Compound; Symmetry; System; Functional; Remark; Result
Ba2PtZrO6; Fm-3m; point defect V_{Ba}; r²SCAN with HSE06 band edges; further charges may be stable; "transition level above valence band (-1/-2) 0.49 eV; transition level below conduction band (-1/-2) 2.82 eV"
alpha-quartz SiO2; -; Mg_{Si}-N_{O}; PBE0; "Mg_Si–N_O(-3) may not be converged; Mg_Si–N_O can rearrange into a lower defect"; transition level above valence band (-2/-3) 5.96 eV
ZnZrNb2O8; P2; point defect Al_{Zr}; r²SCAN with HSE06 band edges; further charges may be stable; "unpaired electrons (charge +1) 0.00; unpaired electrons (charge 0) 1; unpaired electrons (charge -1) 0.00"
Sr3SnAs4; Pnma; point defect Se_{As}, site 4c at 0.18 0.25 0.79, in the growth that favours it most; r²SCAN+rVV10 with HSE06 band edges; further charges may be stable; formation energy with Fermi level in mid gap 0.94 eV
ZnAlPSe; R3m; (11-20) face, terminated by ZnAlPSe over ZnAlPSe, from the bulk band edges; HSE06; -; electron affinity 3.3 eV
ordered Cd0.25Zn0.75Se; P-4m2; point defect Se_{i}, in the growth that favours it most; r²SCAN+rVV10 with HSE06 band edges; -; formation energy with Fermi level in mid gap 1.75 eV
NiPt4; I4/m; (101) surface, ending in Pt over Pt and Pt; r²SCAN; -; work function 5.5 eV
Ta6O13(TeO3)2; P63/m; interstitial Te; r²SCAN+rVV10 with HSE06 band edges; further charges may be stable; "zero phonon line (hole capture at charge +3) 2.27 eV; relaxation energy (hole capture at charge +3) 1.63 eV; mean phonon energy (hole capture at charge +3) 35 meV; classical barrier to nonradiative capture (hole capture at charge +3) 0.06 eV"
NaLuS2; R-3m; point defect V_{Lu}; r²SCAN with HSE06 band edges; further charges may be stable; "transition level above valence band (+2/+1) 0.13 eV; transition level below conduction band (+2/+1) 3.15 eV; transition level above valence band (+1/-2) 1.07 eV; transition level below conduction band (+1/-2) 2.21 eV; transition level above valence band (-2/-3) 1.45 eV; transition level below conduction band (-2/-3) 1.83 eV"
In2TeSe2; I41md; F on Se's site, in the growth that favours it most; r²SCAN+rVV10 with HSE06 band edges; -; formation energy with Fermi level in mid gap 1.07 eV
Zr4CuSi4; C2/m; (0 0 1) face, terminated by half a layer of Cu over ZrSi; r²SCAN; -; tensile surface stress averaged over directions 0.6 N/m
Ag10Si3S11; P-1; point defect V_{S}, site 2i at 0.28 0.16 0.61; r²SCAN with HSE06 band edges; further charges may be stable; "zero phonon line (electron capture at charge +2) 1.11 eV; relaxation energy (electron capture at charge +2) 0.57 eV; mean phonon energy (electron capture at charge +2) 28 meV; classical barrier to nonradiative capture (electron capture at charge +2) 0.13 eV; emission peak if radiative (electron capture at charge +2) 0.54 eV; emission width at 300 K (electron capture at charge +2) 0.42 eV"
WAl5; P6322; Al migration by the vacancy mechanism, path: the easiest; r²SCAN on a learned potential's paths; -; migration barrier 0.63 eV
K2Ge(IO3)6; R-3; point defect As_{Ge}; r²SCAN with HSE06 band edges; -; emission width at 300 K (hole capture at charge -1) 0.67 eV
AgZnGaTe3; Cm; Zn on Ag's site, in the growth that favours it most; r²SCAN+rVV10 with HSE06 band edges; -; formation energy with Fermi level in mid gap 0.46 eV
α-V2O5; Pmmn; Mo on V's site; HSE06; further charges may be stable; "transition level above valence band (+1/0) 2.44 eV; transition level below conduction band (+1/0) 0.93 eV"